DFT results

r²SCAN run on 4H-SiC (P63mc), P on C's site next to Si on C's site, 4H polytype, charge +1, on the C site with 4 Si at 1.88 to 1.90 Å and the C site with 4 Si at 1.89 Å (remark: such values missed their lab check; the frozen core may make Si's shifts 10 to 20% too large) finished: defect-induced change in the 2p binding energy of one silicon atom 1.5 Å from the center of the defect (initial-state model, relative to the perfect crystal) = -0.12 eV, defect-induced change in the 2p binding energy of one silicon atom 1.6 Å from the center of the defect (initial-state model, relative to the perfect crystal) = -2.34 eV, initial-state Si 2p core-level shift (CLS) in binding energy vs. pristine bulk, mean over 2 atoms 2.6 Å from the defect centre = 0.47 eV, initial-state Si 2p core-level shift (CLS) in binding energy vs. pristine bulk, mean over 2 atoms 2.7 Å from the defect centre = -0.17 eV, initial-state Si 2p core-level shift (CLS) in binding energy vs. pristine bulk, mean over 3 atoms 3.3 Å from the defect centre = 0.48 eV, silicon 2p initial-state core-level shift (CLS) in binding energy with respect to the pristine crystal, for the one atom with the lower value among 2 inequivalent types 3.5 Å from the center of the defect = -0.26 eV